DFT results

compound & space group & case & method & remark & isotropic ⁸⁹Y hyperfine coupling a [MHz] & axial ⁸⁹Y hyperfine coupling b (A∥ = a + 2b) [MHz] \\
\hline
ordered Hf0.5Zr0.5O2 & No. 7 & Y_Hf–Mg_Hf, polar orthorhombic phase, Hf and Zr in alternate (001) planes, charge 0, spin 1/2, about C1 symmetry, nucleus: Y with 7 O at 2.14 to 3.00 Å, part of the defect, 4.48 Å from the atom with the most spin & DD-PBE0 on HSE06 geometries & a lower, rearranged state exists; the isotropic part lacks core polarization & 0.05 & -0.10 \\
hexagonal lanthana & No. 164 & Y_La–Y_La, charge -1, spin 1/2, about C1 symmetry, nucleus: Y with 7 O at 2.23 to 2.78 Å, part of the defect, 7.2 Å from the atom with the most spin & PBEsol on HSE06 geometries & the defect's images may have set the spin's place; the isotropic part lacks core polarization & 0.11 & 0.02 \\